Q: What does HSE06 give for the La-Cu-Sn compound La₃Cu₂Sn₄ (No. 12) (-1% biaxial strain in the (100) plane)?
A: The N(E) within ~0.2 eV of EF is 0.321 states/eV per atom, the strain energy is 2.686 meV/atom and the average of the two in-plane principal stresses (tension taken as positive) is -1.642 GPa.

Task: estimate the SCAN+rVV10 result for TaBAsO (No. 129) (on the lattice of VBAsO).
Answer: N(E) within ~0.2 eV of EF 0.615 states/eV per atom

Q: What does BEEF-vdW give for the Zr-Ti-Ir compound ZrTi₄Ir (No. 12) (+1.5% biaxial strain in the (001) plane)?
A: The N(E) within ~0.2 eV of EF is 1.240 states/eV per atom, the strain energy is 4.557 meV/atom and the average of the two in-plane principal stresses (tension taken as positive) is 3.184 GPa.

Task: estimate the LDA result for MnFe2Al4 (R-3m).
Answer: N(E) within ~0.2 eV of EF 0.598 states/eV per atom, spin polarization P close to the Fermi level -17.89 %, largest single-site spin moment (m_max) 2.728 Bohr magnetons, magnetocrystalline anisotropy energy E_MCA (positive favors an easy axis) 0.047 meV/atom, uniaxial magnetocrystalline anisotropy constant Ku (positive for easy axis) 0.569 MJ/m³ and atomic orbital magnetic moment (most magnetic element) 0.020 Bohr magnetons

Task: estimate the v2-sregTM result for NbSnPtTe₆ (niobium tin platinum telluride) (No. 146) (+2% biaxial strain in the (0001) plane, other dimensions held).
Answer: N(E) within ~0.2 eV of EF 0.458 states/eV per atom

Q: What does PBEsol give for the Sr-Zn-Ga compound SrZn₃Ga (No. 107) (+1.5% biaxial strain in the (110) plane)?
A: The N(E) within ~0.2 eV of EF is 0.455 states/eV per atom, the strain energy is 2.361 meV/atom and the average of the two in-plane principal stresses (tension taken as positive) is 1.443 GPa.

Task: estimate the LDA result for the Zn-Y-Pd compound ZnY₂Pd₃ (No. 123) (on the lattice of MgY2Pd3) (remark: doubtful: the k-mesh, or the interpolation on it, may be too coarse).
Answer: N(E) within ~0.2 eV of EF 0.544 states/eV per atom

Task: estimate the HSE06 result for the Y-Ru-Zn compound Y₃Ru₂Zn₄ (No. 12) (+3% biaxial strain in the (001) plane).
Answer: N(E) within ~0.2 eV of EF 0.483 states/eV per atom, strain energy 11.43 meV/atom and average of the two in-plane principal stresses (tension taken as positive) 3.063 GPa

Q: What does LDA give for the Ag-Cu-Al compound Ag₂CuAl₃ (No. 123)?
A: The N(E) within ~0.2 eV of EF is 0.362 states/eV per atom.

Task: estimate the r2SCAN+SOC result for the Co-Ni-Ga compound Co₂NiGa (No. 123) (on the lattice of Pt2NiGa).
Answer: N(E) within ~0.2 eV of EF 0.717 states/eV per atom, largest single-site spin moment (m_max) 1.852 Bohr magnetons and maximum absolute site-resolved orbital moment m_orb 0.074 Bohr magnetons

Q: What does LAK give for InSnSb (indium tin antimonide) (No. 160)?
A: The N(E) within ~0.2 eV of EF is 0.403 states/eV per atom.

Task: estimate the HSE06 result for OsRuRh8 (P2/m) (-3% biaxial strain in the (100) plane) (remark: doubtful: the average over energy may be far from the value at the Fermi level itself, and can even change the other way).
Answer: N(E) within ~0.2 eV of EF 0.802 states/eV per atom

Task: estimate the r2SCAN result for MoTe₂F (No. 166) (remark: doubtful: a missing or small moment may come from starting with too little spin, or none).
Answer: N(E) within ~0.2 eV of EF 0.560 states/eV per atom and mean Fermi velocity ⟨vF⟩ 3.917 10⁵ m/s

Q: What does mTASK give for Cd₂HgSSe₂ (No. 164)?
A: The N(E) within ~0.2 eV of EF is 0.214 states/eV per atom.

Task: estimate the r2SCAN result for the Mo-Ir-Rh-Co compound Mo₄IrRhCo₂ (No. 123).
Answer: N(E) within ~0.2 eV of EF 0.533 states/eV per atom, Hill-averaged shear modulus GH 146.4 GPa, modulus of elasticity (Hill average) 376.1 GPa, elastic tensor component C11 398.6 GPa, elastic tensor component C12 265.7 GPa and elastic tensor component C13 202.8 GPa

Task: estimate the MS-B86bl result for Zr₆Ge₂N (No. 162) (+1% biaxial strain in the (11-20) plane).
Answer: N(E) within ~0.2 eV of EF 0.788 states/eV per atom

Q: What does LDA give for Nb2MoS2Se4 (P3m1)?
A: The N(E) within ~0.2 eV of EF is 0.611 states/eV per atom.

Task: estimate the HSE06 result for the Ni-Co-Al compound Ni₂CoAl₃ (No. 156).
Answer: N(E) within ~0.2 eV of EF 0.296 states/eV per atom, spin polarization P close to the Fermi level -9.53 % and largest single-site spin moment (m_max) 2.001 Bohr magnetons

Task: estimate the PBEsol result for PdPtNi4B2 (Amm2) (+1.6% biaxial strain in the (001) plane, other dimensions held).
Answer: N(E) within ~0.2 eV of EF 0.693 states/eV per atom, strain energy 8.479 meV/atom and average of the two in-plane principal stresses (tension taken as positive) 7.931 GPa

Task: estimate the WC result for BaYAs (barium yttrium arsenide) (No. 139).
Answer: N(E) within ~0.2 eV of EF 1.179 states/eV per atom

Task: estimate the r2SCAN result for CsTcF6 (R-3m) (+3% biaxial strain in the (0001) plane) (remark: doubtful: the average over energy may be far from the value at the Fermi level itself, and can even change the other way).
Answer: N(E) within ~0.2 eV of EF 1.978 states/eV per atom

Q: What does PBEsol+SOC give for the Sc-Ru-Co compound Sc₄RuCo₃ (No. 123) (remark: doubtful: the k-mesh, or the interpolation on it, may be too coarse)?
A: The N(E) within ~0.2 eV of EF is 0.374 states/eV per atom.

Task: estimate the r2SCAN+rVV10 result for Mn₂Co₄AlGe (manganese cobalt aluminum germanide) (No. 123).
Answer: N(E) within ~0.2 eV of EF 0.435 states/eV per atom, spin polarization P close to the Fermi level 62.44 % and largest single-site spin moment (m_max) 3.097 Bohr magnetons

Task: estimate the WC result for the Rh-Pt compound Rh₂Pt₇ (No. 69).
Answer: N(E) within ~0.2 eV of EF 1.884 states/eV per atom